DFT results

Task: estimate the r²SCAN result for an interstitial hydrogen atom paired with a zirconium atom occupying a lanthanum lattice site (Hᵢ–Zr_La) in hexagonal La₂O₃ (P3̄m1) (charge state -2).
Answer: Bader effective charge of an individual O atom at a distance of 3.4 Å from the defect center -1.43 e, average Bader charge of 3 O atoms 3.5 Å from the defect center -1.40 e, average Bader charge of 2 O atoms 4.2 Å from the defect center -1.36 e, Bader effective charge of an individual O atom at a distance of 4.3 Å from the defect center -1.43 e, average Bader charge of 2 La atoms 4.5 Å from the defect center 2.08 e and average Bader charge of 2 La atoms 4.6 Å from the defect center 2.07 e

Q: What does r²SCAN give for a scandium atom occupying a hafnium lattice site paired with a scandium atom occupying a hafnium lattice site (ScHf–ScHf) in m-HfO₂ (charge 0, atom: O with 1 O at 1.49 Å, 2 Hf at 2.20 Å and 1 Sc at 2.26 Å, 2.3 Å from the defect)?
A: The QTAIM atomic charge of O in the ground state is -0.74 e and the Bader charge difference Δq of O (defective minus pristine crystal) is 0.55 e.

Q: What does r²SCAN give for C on O's site next to N on O's site in monoclinic ZrO2 (P21/c) (charge +3, on the O site with 3 Zr at 2.05 to 2.16 Å)?
A: The Bader effective charge of an individual O atom at a distance of 3.8 Å from the defect center is -1.32 e and the Bader effective charge of an individual O atom at a distance of 4.0 Å from the defect center is -1.33 e.